{"compound": "polar orthorhombic HfO2 with Ti substituting for 12.5% of the cations", "system": "(001) film with εxx = εyy = 0% in the film plane, one Hf28Ti4O64 SQS supercell, homogeneous reversal, former spacer layers carrying the polarization afterwards and former polar layers acting as spacers", "method": "HSE06 on r2SCAN+rVV10 geometries", "remark": "not checked against measurements; may be too low, as this method's own top may lie elsewhere", "switching barrier [meV per formula unit]": 24.5}
{"compound": "H atom adsorbed on Mo(321) at an I precoverage of 5.4 nm⁻²", "system": "in-plane cell area 1.11 nm²", "method": "optB88-vdW//rev-vdW-DF2", "remark": "the same calculation in rev-vdW-DF2 missed its lab check on clean surfaces", "formation energy (against H2(g)) [eV]": -0.50, "change in adsorption energy from the clean surface (positive if weaker) [eV]": 0.26}
{"compound": "layered hexagonal phase of AlN containing zinc at 16.7% and titanium at 16.7% of the cation sites, constrained to stay flat", "system": "Al32Zn8Ti8N48 SQS supercell, one configuration, coherent with wurtzite (0001) at 0% biaxial strain", "method": "HSE06 on r2SCAN+rVV10 geometries", "remark": "not checked against measurements", "highest filled level relative to the wurtzite film's (aligned at the anions) [eV]": 0.71, "lowest empty level relative to the wurtzite film's (aligned at the anions) [eV]": -0.28}
{"compound": "Mo5Si3-on-Mo5Si3(110) thermal ALD (Si-terminated starting surface, MoCl4 pulse then SiH4 pulse)", "system": "doses: 10 Pa for 2 s then 100 Pa for 10 s, with 5 s purges", "method": "a mean-field microkinetic model on r2SCAN+rVV10//rev-vdW-DF2 (worse than guessing on published processes)", "remark": "this model missed its lab check; some by-products' volatility is assumed; no growth of Mo5Si3; that may be false, as this functional puts deposition too far uphill", "net Mo growth per cycle (100 °C) [atoms/nm²]": 0.00, "net Si growth per cycle (100 °C) [atoms/nm²]": 0.00, "net Mo growth per cycle (200 °C) [atoms/nm²]": 0.00, "net Si growth per cycle (200 °C) [atoms/nm²]": 0.00, "net Mo growth per cycle (300 °C) [atoms/nm²]": 0.00, "net Si growth per cycle (300 °C) [atoms/nm²]": 0.00}
{"compound": "grain-boundary Pd in fcc Cu (Σ9 asymmetric tilt, planes (111)/(-1-15), axis [1-10])", "system": "one impurity atom per 1.00 nm²", "method": "PBEsol", "remark": "only its sign in r2SCAN was checked against measurements", "Rice-Wang change in the work of separation per solute atom (negative if embrittling) (solute at its most stable site on either fracture surface) [eV]": 0.04}
{"compound": "chlorine substituted on a Si site at the CSL interface between C54-type TiSi2(001) and N-terminated wurtzite AlN(000-1)", "system": "1 solute per 0.79 nm², 4:9 surface-cell coincidence, twist 0.1°, AlN strain 2.5% and 1.9%, axes set so that a < b < c", "method": "RPBE", "remark": "the same calculation in r2SCAN missed its lab check; an idealized interface, with no sites tried inside the AlN; may depend strongly on the coverage; the conductor would break within itself first; the fracture surfaces are metastable; includes a transfer of charge that parted faces wouldn't have", "Rice-Wang change in the work of separation per solute atom (negative if embrittling) (solute on the AlN fracture surface) [eV]": -0.36}
{"compound": "near-interface O interstitial at Al2SiO5 on GaN(0001)", "system": "0.0 Å into the amorphous Al2SiO5 from interface 2, the N face, (000-1), of GaN against Al2SiO5, bonded to 1 Al + 3 Ga at charge +2, bonded to 1 Ga + 2 Si at charge -2", "method": "HSE06", "remark": "one site in one model; includes a wider rearrangement of the stack; the defect moves or rebonds away from this site; its depth differs with its charge; this method missed its lab check", "effective correlation energy U (charge +1) [eV]": -2.59}
{"compound": "surface reaction SiH3Cl* ⟶ SiH2Cl* + H* over Si-terminated MnP-type RhSi (011) (b < a < c) bearing 12.6 Si per nm² of precoverage", "system": "in-plane cell area 1.58 nm²", "method": "harmonic transition-state theory on rev-vdW-DF2", "remark": "this method missed its lab check on clean surfaces' barriers; the search may have missed a lower arrangement of the layer", "log10 of the forward rate constant in s⁻¹ (200 °C)": 8.1, "log10 of the forward rate constant in s⁻¹ (300 °C)": 8.7, "log10 of the forward rate constant in s⁻¹ (400 °C)": 9.1, "log10 of the backward rate constant in s⁻¹ (300 °C, per site at unit coverages)": 2.9, "log10 of the reaction probability per collision from the gas (300 °C)": -3.5}
{"compound": "α-Al2O3", "system": "Ge-Ge pair (Ge_Al–Ge_Al), charge +1, spin 1/2, about C3 symmetry, nucleus: Al with 6 O at 1.83 to 2.00 Å, 3.4 Å from the atom with the most spin, mean of 3 alike", "method": "PBEsol on HSE06 geometries", "remark": "this charge is never the stable one; the isotropic part lacks core polarization", "isotropic ²⁷Al hyperfine coupling a [MHz]": 6.34, "axial ²⁷Al hyperfine coupling b (A∥ = a + 2b) [MHz]": 0.81}
{"compound": "single Ir dopant replacing a host atom 3.9 Å under the Pd(100) surface", "method": "rev-vdW-DF2", "height of Ir above the clean surface's top atoms [Å]": -3.87, "displacement of Ir from the lattice site [Å]": 0.01, "distance from Ir to the nearest Pd [Å]": 2.73, "Bader charge of Ir [e]": 0.01, "largest displacement of a host atom [Å]": 0.03}
{"compound": "amorphous InGaZnO_x (In/Ga/Zn molar ratio 2/1/2)", "system": "Zn atom (bonded to 4 O; 3.79 Å from the defect) at an O vacancy holding two H (charge +2; as one H on metal and a hydroxyl; the missing O was bonded to 2 In and 1 Zn; nearest metals In at 1.8 Å, Zn at 2.5 Å, Zn at 2.7 Å, In at 2.8 Å and Zn at 3.2 Å)", "method": "HSE06 on r2SCAN geometries", "remark": "such values missed their lab check; a learned potential made the glass; the structure isn't a minimum in HSE06; includes a lasting rearrangement of the glass", "quadrupole coupling C_Q of ⁶⁷Zn [MHz]": 27.3}
{"compound": "α-cristobalite SiO2(101) surface with 4.9 single silanol groups per nm²", "system": "Sb atom (in C2H7NSSb; bonded to N and S, and to O of the surface) of the adsorbed product of the step O-Sb(NMe2)2* + H2S → O-Sb(NMe2)(SH)* + HNMe2 (earlier: Sb(NMe2)3 binds at O-H and loses NMe2 as HNMe2), adsorbate coverage of 0.61 per nm²", "method": "HSE06 ΔSCF on r2SCAN+rVV10 geometries", "remark": "its lab check passed, but had no case like this; its calibration, in a metal, may not carry over; the product may have lower forms; less sure, as electrons probably drifted into a level that the hole pulls down", "core-level Sb 3d5/2 binding energy (from the vacuum level of the adsorbate-free surface, calibrated to one measured line) [eV]": 536.03}
{"compound": "amorphous InGaO_x (In/Ga = 1/1)", "system": "O atom (bonded to 3 In and 1 Ga; 3.84 Å from the defect) at an O vacancy (charge +2; the missing O was bonded to 1 In and 2 Ga; nearest metals Ga at 2.2 Å, Ga at 2.3 Å, In at 2.5 Å, Ga at 2.8 Å and Ga at 3.6 Å)", "method": "r2SCAN", "remark": "such values missed their lab check; a learned potential made the glass", "quadrupole coupling C_Q of ¹⁷O [MHz]": 2.00, "field-gradient asymmetry η": 0.82}
{"compound": "AlN(10-10) passivated with a single OH on every outermost Al and a single H on every outermost N", "system": "etch step *Al + *OH + HF(g) + HF(g) → *Al-F + HF(g) + H2O(g) (HF turning OH into H2O, with a second HF as the proton's relay), simulation cell of 0.93 nm²", "method": "r2SCAN+rVV10", "remark": "the surface is metastable, as it has a lower form", "calculated gap of the thin slab with its surface states (before the step) [eV]": 5.09, "calculated gap of the thin slab with its surface states (at the transition state) [eV]": 5.11, "calculated gap of the thin slab with its surface states (after the step, with any gaseous product gone) [eV]": 5.11}
{"compound": "zinc blende AlN with Sr on 25% of the cation sites and Ge on 25% of the cation sites", "system": "stress-free, one quasi-random Al24Sr12Ge12N48 cell", "method": "r2SCAN", "remark": "not checked against measurements", "energy relative to the wurtzite phase [meV per formula unit]": 127.0}
{"compound": "the aqueous cleavage of the Si-Si bond of Si(SiH3)2F-SiH3 (a cluster model of silicon) by water (helped by NH3)", "system": "3 further explicit waters, etchant at 1 mol/L, associative path", "method": "PBE0-D3(BJ)/SMD//B3LYP-D4", "remark": "this method missed its lab check; the change with temperature is unreliable", "log10 of the Eyring rate per bond in s⁻¹ (80 °C, 1 mol/L of etchant)": 4.1}